First-principles data

With our DFT code (r2SCAN, Freysoldt), we obtain for Y2O3 with a vacant four-coordinated site next to gallium and magnesium under Δμ(O) = −2 eV conditions a depth of the first electron of 1.45 eV and a correlation energy U of -0.554 eV.

Calculations on threefold-coordinated F adjacent to Sr in polar HfO2 at Δμ(O) = −2 eV with VASP (PBEsol, Makov-Payne) yield a depth of the first electron of -0.307 eV, an optical depth of the first electron of 0.672 eV and a binding energy of 0.940 eV.

With VASP (HSE06 single points, Freysoldt), we obtain for threefold-coordinated oxygen vacancy adjacent to Ge in ZrO2 at Δμ(O) = −3 eV a depth of the first electron of 2.04 eV, a relaxation energy of the first electron of 1.63 eV, an optical depth of the first electron of 3.67 eV and a binding energy of 0.486 eV.